According to binary-encounter-Bethe (BEB) theory on Hartree-Fock orbitals with an ωB97M-V threshold, gaseous MgCp(NHMe) (name: (cyclopentadienyl)(methylamido)magnesium) (remark: not checked against measurements) has an electron-impact total ionization cross section (TICS) at 8 eV of 0.0898 Å², an electron-impact total ionization cross section (TICS) at 10 eV of 0.917 Å², an electron-impact total ionization cross section (TICS) at 12 eV of 2.11 Å², an electron-impact total ionization cross section (TICS) at 15 eV of 3.94 Å², an electron-impact total ionization cross section (TICS) at 20 eV of 7.92 Å² and an electron-impact total ionization cross section (TICS) at 30 eV of 13.6 Å². At the binary-encounter-Bethe (BEB) theory on Hartree-Fock orbitals with an ωB97M-V threshold level, gaseous MoCl3(PMe3) (name: trichloro(trimethylphosphine)molybdenum) (remark: not checked against measurements; Hartree-Fock's electronic state may differ from DFT's; a ground state's spin is unsure) shows an electron-impact total ionization cross section (TICS) at 8 eV of 0.0900 Å², an electron-impact total ionization cross section (TICS) at 10 eV of 0.324 Å², an electron-impact total ionization cross section (TICS) at 12 eV of 0.800 Å², an electron-impact total ionization cross section (TICS) at 15 eV of 3.49 Å², an electron-impact total ionization cross section (TICS) at 20 eV of 9.33 Å² and an electron-impact total ionization cross section (TICS) at 30 eV of 17.5 Å². According to binary-encounter-Bethe (BEB) theory on Hartree-Fock orbitals with an ωB97M-V threshold, gaseous AlMe(Me-amd) (name: (N,N'-dimethylacetamidinato)(methyl)aluminium) (remark: not checked against measurements) has an electron-impact total ionization cross section (TICS) at 8 eV of 0.851 Å², an electron-impact total ionization cross section (TICS) at 10 eV of 1.59 Å², an electron-impact total ionization cross section (TICS) at 12 eV of 2.50 Å², an electron-impact total ionization cross section (TICS) at 15 eV of 4.21 Å², an electron-impact total ionization cross section (TICS) at 20 eV of 8.26 Å² and an electron-impact total ionization cross section (TICS) at 30 eV of 14.3 Å². According to binary-encounter-Bethe (BEB) theory on Hartree-Fock orbitals with an ωB97M-V threshold, gaseous Ta(OEt)2 (name: diethoxotantalum) (remark: not checked against measurements; Hartree-Fock's electronic state may differ from DFT's; a ground state's spin is unsure) has an electron-impact total ionization cross section (TICS) at 8 eV of 0.365 Å², an electron-impact total ionization cross section (TICS) at 10 eV of 1.24 Å², an electron-impact total ionization cross section (TICS) at 12 eV of 2.06 Å², an electron-impact total ionization cross section (TICS) at 15 eV of 3.82 Å², an electron-impact total ionization cross section (TICS) at 20 eV of 7.57 Å² and an electron-impact total ionization cross section (TICS) at 30 eV of 13.1 Å². According to binary-encounter-Bethe (BEB) theory on Hartree-Fock orbitals with an ωB97M-V threshold, gaseous Nb(OEt)4 (name: tetraethoxoniobium) (remark: not checked against measurements; Hartree-Fock's electronic state may differ from DFT's) has an electron-impact total ionization cross section (TICS) at 8 eV of 0.259 Å², an electron-impact total ionization cross section (TICS) at 10 eV of 0.511 Å², an electron-impact total ionization cross section (TICS) at 12 eV of 0.840 Å², an electron-impact total ionization cross section (TICS) at 15 eV of 2.86 Å², an electron-impact total ionization cross section (TICS) at 20 eV of 8.92 Å² and an electron-impact total ionization cross section (TICS) at 30 eV of 18.9 Å². According to binary-encounter-Bethe (BEB) theory on Hartree-Fock orbitals with an ωB97M-V threshold, gaseous RhCp(NH3) (name: ammine(cyclopentadienyl)rhodium) (remark: not checked against measurements; Hartree-Fock's electronic state may differ from DFT's) has an electron-impact total ionization cross section (TICS) at 8 eV of 0.635 Å², an electron-impact total ionization cross section (TICS) at 10 eV of 1.80 Å², an electron-impact total ionization cross section (TICS) at 12 eV of 3.24 Å², an electron-impact total ionization cross section (TICS) at 15 eV of 5.59 Å², an electron-impact total ionization cross section (TICS) at 20 eV of 9.71 Å² and an electron-impact total ionization cross section (TICS) at 30 eV of 15.7 Å². At the binary-encounter-Bethe (BEB) theory on Hartree-Fock orbitals with an ωB97M-V threshold level, gaseous CuCp2 (name: bis(cyclopentadienyl)copper) (remark: not checked against measurements; its ionization threshold is unsure; Hartree-Fock's electronic state may differ from DFT's) shows an electron-impact total ionization cross section (TICS) at 8 eV of 0.114 Å², an electron-impact total ionization cross section (TICS) at 10 eV of 1.14 Å², an electron-impact total ionization cross section (TICS) at 12 eV of 2.61 Å², an electron-impact total ionization cross section (TICS) at 15 eV of 4.71 Å², an electron-impact total ionization cross section (TICS) at 20 eV of 9.36 Å² and an electron-impact total ionization cross section (TICS) at 30 eV of 16.4 Å². According to binary-encounter-Bethe (BEB) theory on Hartree-Fock orbitals with an ωB97M-V threshold, gaseous MgH (name: magnesium monohydride) (remark: not checked against measurements) has an electron-impact total ionization cross section (TICS) at 8 eV of 0.414 Å², an electron-impact total ionization cross section (TICS) at 10 eV of 1.08 Å², an electron-impact total ionization cross section (TICS) at 12 eV of 1.88 Å², an electron-impact total ionization cross section (TICS) at 15 eV of 2.93 Å², an electron-impact total ionization cross section (TICS) at 20 eV of 3.98 Å² and an electron-impact total ionization cross section (TICS) at 30 eV of 4.73 Å². According to binary-encounter-Bethe (BEB) theory on Hartree-Fock orbitals with an ωB97M-V threshold, gaseous Ni(CO)2(PMe3) (name: dicarbonyl(trimethylphosphine)nickel) (remark: not checked against measurements; its ionization threshold is unsure; Hartree-Fock's electronic state may differ from DFT's) has an electron-impact total ionization cross section (TICS) at 8 eV of 0.0993 Å², an electron-impact total ionization cross section (TICS) at 10 eV of 0.337 Å², an electron-impact total ionization cross section (TICS) at 12 eV of 0.732 Å², an electron-impact total ionization cross section (TICS) at 15 eV of 1.74 Å², an electron-impact total ionization cross section (TICS) at 20 eV of 5.10 Å² and an electron-impact total ionization cross section (TICS) at 30 eV of 11.3 Å². At the binary-encounter-Bethe (BEB) theory on Hartree-Fock orbitals with an ωB97M-V threshold level, gaseous W(C2H4)(CO)4 (name: tetracarbonyl(ethylene)tungsten) (remark: not checked against measurements; Hartree-Fock's electronic state may differ from DFT's) shows an electron-impact total ionization cross section (TICS) at 8 eV of 0.0505 Å², an electron-impact total ionization cross section (TICS) at 10 eV of 0.867 Å², an electron-impact total ionization cross section (TICS) at 12 eV of 1.91 Å², an electron-impact total ionization cross section (TICS) at 15 eV of 3.42 Å², an electron-impact total ionization cross section (TICS) at 20 eV of 6.60 Å² and an electron-impact total ionization cross section (TICS) at 30 eV of 12.8 Å². According to binary-encounter-Bethe (BEB) theory on Hartree-Fock orbitals with an ωB97M-V threshold, gaseous ZnCl(NEt2) (name: chloro(diethylamido)zinc) (remark: not checked against measurements) has an electron-impact total ionization cross section (TICS) at 8 eV of 0.0192 Å², an electron-impact total ionization cross section (TICS) at 10 eV of 0.403 Å², an electron-impact total ionization cross section (TICS) at 12 eV of 0.766 Å², an electron-impact total ionization cross section (TICS) at 15 eV of 2.41 Å², an electron-impact total ionization cross section (TICS) at 20 eV of 6.27 Å² and an electron-impact total ionization cross section (TICS) at 30 eV of 12.0 Å². At the binary-encounter-Bethe (BEB) theory on Hartree-Fock orbitals with an ωB97M-V threshold level, gaseous Mn(allyl) (name: (allyl)manganese) (remark: not checked against measurements; Hartree-Fock's electronic state may differ from DFT's) shows an electron-impact total ionization cross section (TICS) at 8 eV of 0.423 Å², an electron-impact total ionization cross section (TICS) at 10 eV of 1.41 Å², an electron-impact total ionization cross section (TICS) at 12 eV of 2.27 Å², an electron-impact total ionization cross section (TICS) at 15 eV of 3.51 Å², an electron-impact total ionization cross section (TICS) at 20 eV of 5.70 Å² and an electron-impact total ionization cross section (TICS) at 30 eV of 8.74 Å².